Calculated properties

When the band of the symmetric C-H stretch of CH3 bonded to N (2 modes per cell) at the reacting site after the step SiMe3(NMe2) → SiMe3* + NMe2* on bare α-quartz SiO2(0001), closed by siloxane bridges (1.4 nm² cell) is calculated with rev-vdW-DF2 (remark: such values missed their lab check in r2SCAN+rVV10; the product may have lower forms), the harmonic freq. (intensity-weighted avg.) is 2894 1/cm. We ran binary-encounter-Bethe (BEB) theory on Hartree-Fock orbitals with an ωB97M-V threshold on gaseous BaH2 (name: barium dihydride) (remark: this method missed its lab check; too low, as an outer core shell is left out) and found that its peak total electron-impact ionisation cross-section is 7.81 Å². We ran transition-state theory on r2SCAN-D4//PBE0-D3(BJ) on the gas-phase reaction Ir(iPr-amd)(chd) + H2 → IrH(chd) + HiPr-amd (chd: 1,3-cyclohexadiene, iPr-amd: N,N'-diisopropylacetamidinato) (remark: not checked against measurements; the saddle lies below the separated products; oxidative addition wasn't searched) and found that its log10 k_eff (s⁻¹) per molecule at 100 Pa co-reactant pressure and 300 °C is -2.4 and its log10 k_eff (s⁻¹) per molecule at 100 Pa co-reactant pressure and 400 °C is -0.3. We ran PBEsol on r2SCAN geometries on a primary knock-on selenium atom in WSe₂ (2H polytype, bonded to 3 W, 150-atom cell at 0 K, at r2SCAN+rVV10's lattice, kicked along [-1 0.04 0.96 0.42], 4° from pointing at a bonded neighbour, on a line that passes 0.2 Å from the W atom 2.5 Å ahead, one trajectory after a recoil of 35.7 eV) (remark: not checked against measurements) and found that its stored defect energy after relaxation is 8.70 eV. When polar orthorhombic HfO₂ (space group 29) with a cation-site Ti fraction of 12.5% ((111) film at -2% biaxial strain, one quasi-random Hf28Ti4O64 cell, uniform polarization reversal with the polar and spacer layers swapping roles) is calculated with HSE06 on r2SCAN+rVV10 geometries (remark: not checked against measurements), the ferroelectric switching barrier is 29.8 meV per formula unit. When an O atom (neighbours Zn at 1.92 Å (which has 4 O), Zn at 1.97 Å (4 O), Zn at 2.13 Å (4 O), In at 2.17 Å (6 O)) in low-density a-InGaZnO₄ (ρ = 5.24 g/cm³) (defect-free, quenched sample 5, 1 eV broadening, energy scale calibrated to ZnO's measured peak) is calculated with r2SCAN with half a core hole (remark: such values missed their lab check; a learned potential made the glass), the E_onset (O K-edge, σ = 0.25 Mb) is 531.97 eV, the intensity-weighted mean energy of the O K-edge absorption (528–548 eV) is 538.67 eV, the energy position of peak 1 of 3 in the O K-edge X-ray absorption near-edge structure is 534.9 eV, the energy position of oxygen K-edge XANES peak 2 of 3 is 536.5 eV and the O K-edge absorption peak energy (3rd of 3 peaks) is 540.4 eV. When an O atom (neighbours Ga at 1.83 Å (which has 4 O), Ga at 1.85 Å (4 O), Ga at 2.01 Å (5 O)) in amorphous form of Ga₂O₃ (defect-free, quenched sample 8, 1 eV broadening, energy scale calibrated to ZnO's measured peak) is calculated with r2SCAN with half a core hole (remark: not checked against measurements; a learned potential made the glass), the O K-edge absorption cross section at the 1st of 2 peaks is 1.37 Mb and the O K-edge absorption cross section at the 2nd of 2 peaks is 1.13 Mb. We ran PBEsol on r2SCAN geometries on Wᵢ diffusion in ZrSi₂ (space group Cmcm) (axes c < a < b) (remark: not checked against measurements) and found that its migration energy in the (010) plane is 3.05 eV, its upper limit on the migration energy for diffusion in all three dimensions is 5.70 eV and its solution energy at the highest saddle point, relative to bulk W is 5.25 eV. We ran r2SCAN+rVV10 on the reaction AsH3(g) → AsH2* + H* (dissociative adsorption; AsH2 goes to the Ga atom and H to the N atom) at two bonded surface atoms (bare Ga and bare N) on clean GaN(112̄0) slab (1.14 nm² cell) (remark: charges from the smooth valence density) and found that its atoms-in-molecules (Bader) charge on the reacting nitrogen in the activated complex is -1.50 e, its atoms-in-molecules (Bader) charge on the reacting gallium in the activated complex is 1.54 e, its atoms-in-molecules (Bader) charge on the reacting arsenic in the activated complex is 0.31 e and its atoms-in-molecules (Bader) charge on the reacting hydrogen in the activated complex is 0.17 e. When randomly placed Sn atoms on Al sites in CuAl2 (space group I4/mcm) (11.9 per 100 lattice sites, or 18% of the Al sites) is calculated with r2SCAN on PBEsol geometries, the electronic density of states at the Fermi energy, N(EF) is 0.26 states/(eV atom). When the reaction Ta((CH3)3CN)(N(CH3)2)2N* + H* → Ta((CH3)3CN)(N(CH3)2)N* + HN(CH3)2* on N-terminated ε-TaN(10-11) is calculated with harmonic transition-state theory on RPBE//rev-vdW-DF2, the log10(kf/s⁻¹) at 200 °C, per site at unit coverages is -11.9, the log10(kf/s⁻¹) at 300 °C, per site at unit coverages is -7.7, the log10(kf/s⁻¹) at 400 °C, per site at unit coverages is -4.8 and the lg(k_rev/s⁻¹) at 300 °C, site-normalised, unit coverages is -6.1. When C on B's site next to a vacancy of N in BN (space group F-43m) (charge +1, spin 1/2, about C3v symmetry, nucleus: B with 4 N at 1.56 Å, 3.7 Å from the atom with the most spin, mean of 3 alike) is calculated with DD-PBE0 on HSE06 geometries, the ¹¹B Fermi contact term A_iso is 3.18 MHz, the axial part b of the boron-11 hyperfine tensor (where A∥ = a + 2b) is 0.61 MHz, the e²qQ/h for ¹¹B is 0.12 MHz and the local spin population from Voronoi analysis is 0.002 electrons. When gaseous Rh(Me-amd) (name: (N,N'-dimethylacetamidinato)rhodium) is calculated with binary-encounter-Bethe (BEB) theory on G0W0 levels//ωB97X-D3(BJ) (remark: not checked against measurements; a ground state's spin is unsure), the total ionization cross section at an incident electron energy of 50 eV is 25.1 Å², the total ionization cross section at an incident electron energy of 70 eV is 26.0 Å², the total ionization cross section at an incident electron energy of 100 eV is 25.2 Å², the total ionization cross section at an incident electron energy of 200 eV is 20.0 Å², the total ionization cross section at an incident electron energy of 500 eV is 11.8 Å² and the total ionization cross section at an incident electron energy of 1000 eV is 7.15 Å². When an O atom (bonded to 2 Si at 1.63 to 1.64 Å with an angle of 149°; 1.6 Å from the defect's centre; 0.7 Å into the Si from the interface) at a Si dangling bond (backed by two Si and one O) (charge 0; spin moment 1 μB; 1.3 Å into the Si from the interface) in a stack of SiO2 on Si(001) is calculated with PBEsol ΔSCF on HSE06 geometries (remark: atoms' shifts narrowly missed their lab check; one small model of the interface; the mean of any spin-split line), the EB(O 1s, with defect) − EB(O 1s, same atom without defect) is -0.09 eV. When Pt(CH3)2Cp adsorbed on Pt(111) is calculated with rev-vdW-DF2 (remark: an adsorbate's ring lies on the surface, and has nearly left its metal), the net charge of the adsorbed species by Bader analysis is 0.32 e, the ΔWF on adsorption, 1.29 nm² per adsorbate is -1.13 eV and the largest harmonic frequency of the adsorbed species is 3094 1/cm. When an O vacancy with added F near the interface of orthorhombic Hf0.5Zr0.5O2(100) on amorphous Al2O3 (0.0 Å into the amorphous Al2O3 from interface 1) is calculated with HISS (remark: one site in one model; a metastable level in HSE06; the glass itself may hold the carrier; the same calculation in HSE06 missed its lab check), the thermodynamic transition level (+1/0) with respect to the valence band maximum of orthorhombic Hf₀.₅Zr₀.₅O₂ is 6.05 eV and the thermodynamic transition level (0/-1) with respect to the valence band maximum of orthorhombic Hf₀.₅Zr₀.₅O₂ is 5.98 eV.